An O atom (bonded to 3 In; 2.89 Å from the defect) at interstitial H (charge +1; as a hydroxyl; nearest metals Ga at 2.4 Å, Ga at 2.6 Å, In at 2.7 Å, In at 2.8 Å and Ga at 2.9 Å) in a-InGaZnO4 model prepared by cooling at 270 K/ps was studied in LAK on r2SCAN geometries (remark: such values missed their lab check; a learned potential made the glass), where its nuclear quadrupole coupling constant C_Q of ¹⁷O equals 3.98 MHz.